formula & symmetry & functional & result \\
\hline
Fe$_3$GaC & R$\bar{3}$m & r2SCAN meta-GGA & C11 289 GPa; C12 122 GPa; C13 105 GPa; C33 209 GPa; C44 92.0 GPa; C14 31.6 GPa \\
MnPd$_2$Ag & I4/mmm & r2SCAN meta-GGA & reflectivity at 450 nm 62 %; reflectivity at 550 nm 59 %; reflectivity at 633 nm 61 %; reflectivity at 650 nm 60 % \\
Rh$_2$Te & Pnma & r2SCAN meta-GGA & optical absorption per unit volume of a small spherical particle in water between 400 and 700 nm 12 μm²/μm³; optical absorption per unit volume of a small spherical particle in water between 700 and 1350 nm 4.3 μm²/μm³ \\
RaLuAgS3 & C2/m & r2SCAN meta-GGA & sulfur 3p band centre (filled states only, valence band top at zero) -2.56 eV \\